Computed values

With r2SCAN, we obtain for SnY5 (space group Cmmm) a maximum spin moment within an atomic sphere of 0.48 Bohr magnetons.
Calculations on NaCrTiS4 (space group Cm) with r2SCAN yield a maximum spin moment within an atomic sphere of 2.69 Bohr magnetons.
With r²SCAN+U, we obtain for CaMn2MoO12Ra4 (space group R3m) a maximum spin moment within an atomic sphere of 2.55 Bohr magnetons.
Calculations on Ga3NiV12 (space group Pmmm) with r2SCAN yield a maximum spin moment within an atomic sphere of 0.84 Bohr magnetons, an average spin splitting within 1 eV below the valence band maximum of 0.021 eV, an average spin splitting in the lowest 1 eV of unoccupied states of 0.021 eV, a maximum current spin polarization of 11 % and an altermagnetic stabilisation energy, min E_other − min EAM of -4.5 meV per magnetic atom.
With r²SCAN+U, we obtain for CuMgO2 (space group I41/amd) a maximum spin moment within an atomic sphere of 0.69 Bohr magnetons, an average spin splitting within 1 eV below the valence band maximum of 0.057 eV, an average spin splitting in the lowest 1 eV of unoccupied states of 0.036 eV and an altermagnetic stabilisation energy, min E_other − min EAM of 2.4 meV per magnetic atom.
With r2SCAN, we obtain for Bi2GeMnS6 (space group R3) a maximum spin moment within an atomic sphere of 4.16 Bohr magnetons.
With r2SCAN, we obtain for Fe6Ge6Sr (space group P6/mmm) a maximum spin moment within an atomic sphere of 2.61 Bohr magnetons and an altermagnetic stabilisation energy, min E_other − min EAM of -293 meV per magnetic atom.
With r²SCAN+rVV10, we obtain for C4H9FeN2O2S (space group C2/m) a maximum spin moment within an atomic sphere of 0.70 Bohr magnetons.
Calculations on FeIr2 (space group Cm) with r2SCAN yield a maximum spin moment within an atomic sphere of 3.17 Bohr magnetons.
Calculations on CoCr2Pt9 (space group P4/mmm) with r2SCAN yield a maximum spin moment within an atomic sphere of 3.23 Bohr magnetons.
Calculations on Co3Hf2 (space group Cmce) with r2SCAN yield a maximum spin moment within an atomic sphere of 1.73 Bohr magnetons and an altermagnetic stabilisation energy, min E_other − min EAM of -44 meV per magnetic atom.
With r2SCAN, we obtain for Ag4Y3 (space group I4/mmm) a maximum spin moment within an atomic sphere of 0.26 Bohr magnetons.
With r2SCAN, we obtain for Am3Ba4NaO12 (space group Im-3m) a maximum spin moment within an atomic sphere of 3.76 Bohr magnetons.
With r²SCAN+rVV10, we obtain for Ga4MgMnSe8 (space group C2) a maximum spin moment within an atomic sphere of 4.28 Bohr magnetons.
Calculations on F5GaPd (space group Immm) with r2SCAN yield a maximum spin moment within an atomic sphere of 1.41 Bohr magnetons.
With r2SCAN, we obtain for Fe4NbPt5 (space group P4/mmm) a maximum spin moment within an atomic sphere of 3.31 Bohr magnetons.
Calculations on CrMnRu4 (space group Amm2) with r2SCAN yield a maximum spin moment within an atomic sphere of 3.27 Bohr magnetons and an altermagnetic stabilisation energy, min E_other − min EAM of -64 meV per magnetic atom.
Calculations on CoPt14Zn (space group Amm2) with r2SCAN yield a maximum spin moment within an atomic sphere of 2.32 Bohr magnetons.
With r²SCAN+rVV10, we obtain for C8H2Mn2O6 (space group R-3) a maximum spin moment within an atomic sphere of 4.05 Bohr magnetons.
With r2SCAN, we obtain for Co2RuZnC (space group P4/mmm) a maximum spin moment within an atomic sphere of 1.26 Bohr magnetons and an altermagnetic stabilisation energy, min E_other − min EAM of -157 meV per magnetic atom.
With r²SCAN+rVV10, we obtain for TiVBi (space group I4/mmm) a maximum spin moment within an atomic sphere of 1.49 Bohr magnetons.
Calculations on MgTiNb (space group Cmme) with r2SCAN yield a maximum spin moment within an atomic sphere of 0.72 Bohr magnetons.
Calculations on cubic Cl3MnRb with r²SCAN+U yield a maximum spin moment within an atomic sphere of 4.47 Bohr magnetons. Experimentally, Cl3MnRb (phase not stated) has an ordered moment of 4.2 μB (for Mn, 4.2 K, from (102) magnetic line, neutron diffraction).
With r²SCAN+rVV10, we obtain for Ac3K3S8U (space group R-3m) a maximum spin moment within an atomic sphere of 1.92 Bohr magnetons.
Calculations on Y2Co3NiGe4 (space group P-4m2) with r2SCAN yield a maximum spin moment within an atomic sphere of 1.21 Bohr magnetons.
Calculations on CuGe2O7Rb4 (space group P-1) with r²SCAN+U yield a maximum spin moment within an atomic sphere of 0.64 Bohr magnetons.
With r²SCAN+U, we obtain for CrGeMnO6 (space group P4_2nm) a maximum spin moment within an atomic sphere of 2.59 Bohr magnetons and an altermagnetic stabilisation energy, min E_other − min EAM of -24 meV per magnetic atom.
With r²SCAN+U, we obtain for Fe3O8VZn2 (space group C2/m) a maximum spin moment within an atomic sphere of 4.00 Bohr magnetons.
Calculations on CrFe2GaN (space group C2/m) with r2SCAN yield a maximum spin moment within an atomic sphere of 2.40 Bohr magnetons.
With r2SCAN, we obtain for GdPdSi (space group Pmmn) a maximum spin moment within an atomic sphere of 7.11 Bohr magnetons and an altermagnetic stabilisation energy, min E_other − min EAM of -4.8 meV per magnetic atom.
With r²SCAN+U, we obtain for thortveitite-type Mn2P2O7 (space group C2/m) a maximum spin moment within an atomic sphere of 4.26 Bohr magnetons.
Calculations on Co4Ge4Sc2Zr (space group Immm) with r2SCAN yield a maximum spin moment within an atomic sphere of 1.32 Bohr magnetons and an altermagnetic stabilisation energy, min E_other − min EAM of -86 meV per magnetic atom.